GGA-PBE predicts that ordered Mg0.5Cd0.25Zn0.25O (Cm) (remark: doubtful) has a directionally averaged hole effective mass (harmonic mean) of 0.780 m₀.

SCAN gives NbO4Y (P2/c) a directionally averaged hole effective mass (harmonic mean) of 1.775 m₀.

GGA-PBEsol gives InLa2O6Sc (R3) a directionally averaged hole effective mass (harmonic mean) of 1.633 m₀.

GGA-PBEsol predicts that Mg2Ge2C2SeS (Fmm2) (remark: doubtful) has a directionally averaged hole effective mass (harmonic mean) of 0.814 m₀.

DFT-LDA predicts that a two-dimensional (2D) nanosheet of BiSbTe3 (R3m) (3L) has a directionally averaged hole effective mass (harmonic mean) of 0.463 m₀.

rev-vdW-DF2 gives HfSnW2O10 (Cm) a directionally averaged hole effective mass (harmonic mean) of 2.458 m₀.

PBE+D3(BJ) gives ordered Mg0.5Zn0.5Cl2 (C2/m) (remark: doubtful) a directionally averaged hole effective mass (harmonic mean) of 1.360 m₀.

PBE+D3 gives In2Al3As4P (Imm2) a directionally averaged hole effective mass (harmonic mean) of 0.355 m₀.